Calculated properties

Compound & Space group & Functional & Formation enthalpy [eV/atom] \\
\hline
bismuth copper oxyselenide (BiCuOSe) & P4/nmm, tetragonal & r²SCAN+rVV10 & -0.76 \\
FeMo₇S₁₆ & P6̄m2, hexagonal & r²SCAN+rVV10 & -0.86 \\
calcium gallogermanate (Ca₃Ga₂Ge₄O₁₄) & C2, monoclinic & r²SCAN & -2.34 \\
In₂₄V₇SbO₅₆ & Fmm2, orthorhombic & r²SCAN & -1.98 \\
C8O4Se2 & Pnnm & r²SCAN+rVV10 & 0.00 \\
BaCu2ZnSe3 & P42/mmc & r²SCAN+rVV10 & -0.84 \\
Cu4In3AlSe8 & P1 & r²SCAN & -0.60 \\
Y₂₄Al₇RhO₄₈ & P1, triclinic & r²SCAN & -3.64 \\
TiHg & P4/mmm & revTPSS & -0.15 \\
YTi₇Si₈O₂₈ & C2, monoclinic & HSE06 & -3.04 \\
Rb₂BaTa₂O₇ & I4/mmm, tetragonal & r²SCAN & -2.97 \\
Cd₂SiTe₄ & I4̄2m, tetragonal & r²SCAN & -0.36 \\